Simulation summary

With HSE06, we obtain for Cs2CdGeSe4 (Pca21) a calculated min. direct gap of 2.46 eV.